Computed values

Cs3SeO4F [I4/mcm, No. 140] by hybrid DFT (HSE06) -> volume 23.1 Å³/atom
Nb2V3Mo [R-3m, No. 166], -3% biaxial strain in the (0001) plane by r2SCAN+SOC -> volume 15.2 Å³/atom